Simulation summary

DFT (r2SCAN) predicts that a neutral O vacancy defect in scandium zirconate (space group P-1, No. 2) has a change in net magnetic moment per vacancy of 0.00 Bohr magnetons.